Within MACE-MPA-0+D3(BJ) (machine-learned potential), 1T-hafnium diselenide (sheared by +1.2% between the [11-20] and [0001] axes) (remark: without LO-TO splitting) is found to have a highest optical phonon frequency at Γ of 212 cm^-1.

Within DFT-LDA, AlGaInP3 (P3m1) (remark: without LO-TO splitting) is found to have a highest optical phonon frequency at Γ of 444 cm^-1.

Within DFT-LDA, AsGa4P3 (Pmm2) (remark: without LO-TO splitting) is found to have a highest optical phonon frequency at Γ of 381 cm^-1.

S8TaW3 (P-6m2) was studied in GFN1-xTB (tight binding) (remark: without LO-TO splitting), where its highest optical phonon frequency at Γ equals 448 cm^-1.